Computed values

formula  space group  method  remark  result  experimental value
film of cubic Ag(111) on cubic ZnS(110), fit 3  -  r2SCAN+rVV10 with HSE06 band edges  this method failed a lab check: a barrier's change between two metals on one substrate  electron barrier 1.51 eV; hole barrier 1.89 eV  Ag on ZnS: Schottky barrier for electrons 1.65 eV (300 K)
orthorhombic Si2CN4(100) on an orthorhombic MgNb2O6(010) substrate  -  r2SCAN+rVV10  -  work of separation 1.79 J/m²; shortest distance across 1.64 Å; interface dipole 0.586 eV  -
P-43m Cu3TaS4(100) on Pm-3m K3OI(100)  -  r2SCAN+rVV10 with HSE06 band edges  -  valence offset (film less substrate) -1.34 eV; conduction offset (film less substrate) -0.849 eV  -
rhombohedral B6As(01-12) on a cubic SrTiO3(110) substrate  -  r2SCAN+rVV10  -  work of separation 2.56 J/m²; shortest distance across 1.43 Å; interface dipole 1.21 eV  -
hexagonal Hf2S(0001) on a rhombohedral KHoS2(10-14) substrate, fit 2  -  r2SCAN+rVV10  this method failed a lab check: work of separation  work of separation 1.18 J/m²  -
TaN(10-11) (P-62m) on an orthorhombic Na2PtO2(011) substrate  -  r2SCAN+rVV10  this method failed a lab check: work of separation  work of separation 1.27 J/m²  -
cubic ZrO2(110) on a tetragonal InGaSb2(112) [zincblende (110)] substrate  -  r2SCAN+rVV10  -  work of separation 0.922 J/m²; shortest distance across 1.82 Å; interface dipole -1.46 eV  -
cubic TiRu(111) on a cubic Cu(111) substrate  -  r2SCAN+rVV10  -  work of separation 3.64 J/m²; shortest distance across 2.49 Å; contact potential -0.691 eV  -
Sn(100) coating on SnO2(101)  -  r2SCAN+rVV10 with HSE06 band edges  -  electron barrier -0.238 eV  -
tetragonal CdZnTe2(100) [zincblende (110)] on a tetragonal SrHBr(001) substrate  -  r2SCAN+rVV10  -  work of separation 0.256 J/m²; shortest distance across 3.05 Å; interface dipole 0.000451 eV  -
Zn3Al2S6  #146  r2SCAN  -  magnetic moment 0.00 μB per atom  -
monolayer PdSe2 on Sn(100)  -  r2SCAN+rVV10 with HSE06 band edges  this method failed a lab check: a barrier's change between two contacts, against spectra  electron barrier 0.682 eV; hole barrier 1.56 eV  -
Si/Si0.5625Ge0.4375 on Si0.75Ge0.25(001)  -  HSE06 + spin-orbit coupling  -  electron barrier from the first layer into the second 0.307 eV; hole barrier from the first layer into the second -0.333 eV; calculated first layer's gap 0.961 eV; calculated second layer's gap 0.936 eV  -
film of monoclinic Nb2Se(100) on cubic GaAs(110)  -  r2SCAN+rVV10 with HSE06 band edges  this method failed a lab check: a barrier's change between two metals on one substrate  electron barrier 0.778 eV; hole barrier 0.528 eV  -
PbTi0.75Zr0.25O3/PbSnO3 interface (substrate: KTaO3(001))  -  a dielectric-dependent hybrid + spin-orbit coupling  -  hole barrier from the first layer into the second 0.474 eV; calculated first layer's gap 2.48 eV; calculated second layer's gap 3.18 eV  -
hexagonal Zr(0001) on a tetragonal SrS2(112) substrate  -  r2SCAN+rVV10  -  shortest distance across 2.50 Å; interface dipole 1.77 eV  -